Computed values

Zr2TlAsTe2 (P-3m1, #164)
functional: the RPA on formation and cohesion (on r²SCAN's orbitals)
cohesive energy by the RPA: 4.52 eV per atom

Ga16Hf32O (I-42m, #121), ISPIN = 1
functional: DFT (r2SCAN)
formation energy: -0.6 eV/atom

BiLaO4 (C2/c, #15)
functional: DFT (r2SCAN)
formation energy: -2.2 eV/atom

Cu2CoFe3 (001) (Pmma, #51), slab: large
functional: DFT (r2SCAN)
adsorption energy of H by r2SCAN: -0.42 eV
adsorption energy of S by r2SCAN: -1.89 eV
adsorption energy of H less that of S by r2SCAN: 1.47 eV

TaUC2 (212) (Pnma, #62)
functional: DFT (r2SCAN)
work function: 3.4 eV

AuRbO (I4/mmm, #139)
functional: DFT (r2SCAN)
hole self-trapping energy: 0.25 eV
depth of the self-trapped hole's level: 0.65 eV

CuInZr2S6 (P-1), (001) surface, slab: large
functional: the study of adsorption in HSE06+D4 (starting from r²SCAN's structures)
adsorption energy of CO by HSE06+D4: -0.93 eV

CaCu2Ga2 (I4/mmm)
functional: DFT (r2SCAN)
magnetic moment: 0.0 μB/atom

In2YNa3S6 (C2/m, #12)
functional: DFT (r2SCAN)
volume: 22 Å³/atom

TaCuCs2Se4 (P2/c, #13)
functional: r²SCAN+rVV10
shear modulus: 7 GPa
Young's modulus: 18 GPa

Pt9Sr5P7 (21-31) (P-6, #174)
functional: r²SCAN+rVV10
surface energy: 1.0 J/m2

AuBaGe (P6_3/mmc, #194)
functional: DFT (r2SCAN)
volume: 28 Å³/atom

Ba5Ru2O11 (010) (C2/c, #15)
functional: r²SCAN+rVV10
surface energy: 1.0 J/m2

GeNCl (R3m, #160)
functional: r²SCAN+rVV10
density: 4.23 g/cm³
energy above competing phases: 224 meV/atom
cohesive energy: 3.79 eV/atom

Sn19In2Sr19O40 (P1, #1)
functional: HSE06+D3
computed band gap: 1.3 eV

bulk Janus 3R-MoSeS
functional: r²SCAN+rVV10
magnetic moment: 0.0 μB/atom

Zr2ScGe3 (Cmcm, #63)
functional: DFT (r2SCAN)
bulk modulus: 118 GPa

Pd4Au2Hg2Sb (Cmmm), (061) surface
functional: DFT (r2SCAN)
work function: 4.5 eV

Cu2SeS (I-42d)
functional: DFT (r2SCAN)
formation energy: -0.2 eV/atom

Ga2SbAs (I-42d)
functional: r²SCAN+rVV10
shear modulus: 41 GPa
Young's modulus: 101 GPa

Be7Cu16SrGe7SiSe32 (P-42m, #111)
functional: hybrid DFT (HSE06)
computed band gap: 1.0 eV

AgZr2H3 (103) (P4/nmm, #129)
functional: DFT (r2SCAN)
surface energy: 1.4 J/m2

SnRhF7 (Pnna, #52)
functional: DFT (r2SCAN)
shear modulus: 24 GPa
Young's modulus: 62 GPa

MnNi2Pt3 (P-3m1)
functional: DFT (r2SCAN)
density: 15.14 g/cm³
energy above competing phases: 47 meV/atom
cohesive energy: 5.24 eV/atom
states at Fermi level: 0.52 per eV per atom